First-principles data

Formula, System, Theory, Remark, Result
a-SiO2 (4.1 OH/nm²), "C atom (bonded to 3 H and N; one of 6 alike) of intact adsorbed Al(NMe2)3, coverage 0.69 × 10¹⁴ cm⁻²", r²SCAN on r²SCAN+rVV10 geometries, "one small patch, and a learned potential made the glass; the surface is metastable, as it has a lower form; at best metastable, as a reacted form is lower", "Bader charge of C (ground state) 0.27 e; Bader charge of C (with the core hole, counting its charge) -0.78 e; adsorbate's gain of Bader electrons with the core hole (which overstates the charge transfer) 0.11; range of the initial-state C 1s shifts over the like atoms (highest less lowest) 0.49 eV"
5-atom Pd nucleus on a Mo(110) substrate, "lowest total energy among the structures sampled, no cluster-surface reaction", RPBE, the same calculation in r2SCAN+rVV10 missed its lab check, binding energy per atom against isolated adatoms (positive if bound) 0.06 eV; energy to detach one atom as an isolated adatom 0.12 eV; binding energy per atom against free atoms (positive if bound) 3.83 eV; energy to split into adsorbed clusters of 3 and 2 atoms 0.18 eV
amorphous indium gallium zinc oxide with an atomic ratio of In:Ga:Zn = 4:1:1, hydroxyl's O at an O vacancy holding two H (charge +2), LAK ΔSCF on r²SCAN geometries, "a learned potential made the glass; without the cell's charged background, about 0.2 eV higher per unit of positive charge; some sites include a lasting rearrangement of the glass", "core-level O 1s binding-energy shift (relative to its element's mean in the defect-free film, mean over 4 sites) 1.55 eV; core-level O 1s binding-energy shift (relative to its element's mean in the defect-free film, lowest of 4 sites) 1.38 eV; core-level O 1s binding-energy shift (relative to its element's mean in the defect-free film, highest of 4 sites) 1.96 eV"
am-InGaZnO4, "O atom (neighbours Ga at 1.87 Å (which has 4 O), Ga at 1.90 Å (4 O), In at 2.13 Å (5 O); 2.42 Å from the defect) at an O vacancy (charge +2; the missing O was bonded to 3 In and 1 Ga; nearest metals In at 2.2 Å, Ga at 2.4 Å, In at 2.4 Å, In at 2.6 Å and Ga at 3.4 Å), 1 eV smearing, energy calibration from the experimental ZnO peak position", LAK with a full core hole on r²SCAN geometries, such values missed their lab check; a learned potential made the glass, onset of the O K-edge absorption (where the cross-section reaches 0.25 Mb) 532.44 eV; centroid of the O K-edge absorption (over 528 to 548 eV) 538.18 eV; peak energy of the O K-edge absorption (1st of 3 peaks) 533.6 eV; peak energy of the O K-edge absorption (2nd of 3 peaks) 536.1 eV; peak energy of the O K-edge absorption (3rd of 3 peaks) 538.7 eV
the aqueous equilibrium [ZrF(OH)3(H2O)2] ⇌ [ZrF(OH)4(H2O)]⁻ + H⁺, -, DLPNO-CCSD(T)/CBS//B3LYP-D4 plus ωB97M-V/SMD solvation with no outer waters and a literature proton hydration energy, the same calculation in ωB97M-V/SMD missed its lab check; the method's mean absolute error on like measurements is 4.4 log units, pKa at 25 °C 9.5
atomistic model 2 of SiO2 on the (001) surface of silicon, O atom (bonded to 2 Si at 1.61 to 1.62 Å with an angle of 159°; 3.5 Å from the defect's centre; 0.2 Å into the Si from the interface) at a Si dangling bond (backed by three O) (charge 0; spin moment 1 μB; 2.6 Å into the amorphous SiO2 from the interface) in a stack, r²SCAN ΔSCF on HSE06 geometries, atoms' shifts narrowly missed their lab check; one small model of the interface; the mean of any spin-split line, core-level O 1s binding-energy shift (relative to the same atom without the defect) 0.01 eV
the gas-phase abstraction Ru(dmbd)(CO)3 + NH2 → Ru(CH3C(CH2)C(CH2)CH2)(CO)3 + NH3, "dmbd: 2,3-dimethylbutadiene", PBE0-D3(BJ)//ωB97X-D3(BJ), the same calculation in ωB97M-V missed its lab check on transition metals' reaction enthalpies, reaction enthalpy at 298 K -59.2 kJ/mol
wurtzite Ga0.75Sc0.25N:O with 12.5% anion-site substitution and 4.17% of cation sites vacant for charge compensation, "stress-free, Ga34Sc12N42O6 SQS supercell, one configuration", r²SCAN+rVV10, -, mean Bader charge of Ga 1.68 e; mean Bader charge of Sc 1.91 e; mean Bader charge of N -1.71 e; mean Bader charge of O -1.36 e